Calculated properties

MnFeNiAl (space group F-43m) | r²SCAN | log moment slope with log volume: 0.72 | hydrostatic bulk modulus: 167 GPa
Y₄Mo₂Al₃C₃ (space group C2/c) | r²SCAN | formation energy: -0.42 eV/atom